Simulation summary

4H-SiC in P63mc, #186, Rh interstitial (Rh_{i}), 4H structure, defect charge +1, spin state S = 1, point group ≈ C_3v by HSE06 hybrid DFT (remark: the ground state is unsure) → net spin on all the C atoms 0.51 electrons, net spin on all the Rh atoms 1.11 electrons, net spin on all the Si atoms 0.37 electrons
solid Ta(C5H7N2)5 (C5H7N2 has SMILES Cc1cc(C)[n-]n1), molecular crystal, space group P21/c, 4 formula units per primitive cell by rev-vdW-DF2 → density 1.540 g/cm³, lattice constant along the unique axis 13.543 Å
monoclinic HfO2(-111) with a hydroxylated surface of 2.3 μ1-OH and 2.3 bridging OH per nm², in which 3.1 OH per nm² were replaced by Cl, recoil ejection of Hf from the surface, kick along the outward normal to the Hf atom, which has 5 Hf-O and 2 Hf-Cl bonds to the surface and lies 1.83 Å below the highest atom, 1.31 nm² cell at 0 K, one trajectory after a recoil of 20.13 eV, the departing fragment being the kicked atoms with any ligands that hung on them, less any that have broken away by r2SCAN molecular dynamics → magnetic moment within the departing fragment's atomic spheres (at 11.8 fs) 0.00 μB, magnetic moment within the departing fragment's atomic spheres (at 23.8 fs) 0.00 μB, magnetic moment within the departing fragment's atomic spheres (at 37.3 fs) 0.00 μB, magnetic moment within the departing fragment's atomic spheres (at 53.8 fs) 0.00 μB, magnetic moment within the departing fragment's atomic spheres (at 74.8 fs) 0.00 μB, magnetic moment within the departing fragment's atomic spheres (at 104.8 fs) 0.00 μB
substrate-free ZrO2 film with a thickness of 6 cation layers, cut parallel to the (001) plane of the polar Pca21 crystal, polar axis along c, F⁻ added to the positive face and F substituted for O on the negative face, 2 of each per 27 Å² cell, face polarity as cut by one-shot HSE06 on r2SCAN+rVV10 orbitals and geometries (remark: not checked against measurements; the film left that phase as it relaxed, and what it became depends on the search; rough, as the bare film leaves this phase) → energy change from the bare film (per pair of charges put on the faces, taking up HF and giving off H2O, negative if favorable) -2.633 eV